Task: estimate the RPBE result for the (0001) twin boundary in WC-type TaN (normal tension at 0 K with lateral dimensions held fixed, 16-site periodic bicrystal 2.9 Å wide at its narrowest, boundaries 11 Å apart) (remark: not checked against measurements).
Answer: fractional change in ideal strength under tension relative to the perfect lattice pulled identically in its smallest cell -26.3 %